crystal	system	theory	remark	ground-state intrinsic atomic orbital charge q_IAO of C [e]
SiO2 on the polar faces of 4H-SiC	C atom (bonded to 1 C at 1.42 Å and 2 Si at 1.71 to 1.83 Å; bonded to the added C; 4.4 Å into the 4H-SiC from the interface at the Si face (0001) of 4H-SiC) at interstitial C (charge -1; spin moment 1 μB; 3.1 Å into the 4H-SiC from the interface at the Si face (0001) of 4H-SiC) in a stack	hybrid DFT (HSE06)	one small model of the interface	-0.72